With DD-RSH-CAM, we obtain for Pb at the Mo position (Pb_Mo) in 3R-MoS2 [R3m] a most positive thermodynamically stable charge state of 0.00 e and a lower limit of the stable charge states of -2 e.
Calculations on Si on Se's site in Ge4Se3S [P-1] (an ordered alloy, on the 2i site with 3 Ge neighbours at a mean 2.57 Å) with r2SCAN+rVV10 with HSE06 band edges (remark: a further charge may be stable; a charge may not be stable) yield a most positive thermodynamically stable charge state of 4 e.
Calculations on Al at the Si position (Al_Si) in hafnon (HfSiO4) with HSE06 (remark: the carriers may be the host's own; a charge may not be stable; a further charge may be stable; not checked against measurements) yield a most positive thermodynamically stable charge state of 1 e.
Calculations on interstitial Au in GaAl7N8 [Cm] (an ordered alloy) with DD-RSH-CAM (remark: a lower state may be missing; a further charge may be stable; this method missed its lab check) yield a most positive thermodynamically stable charge state of 1 e and a lower limit of the stable charge states of -1 e.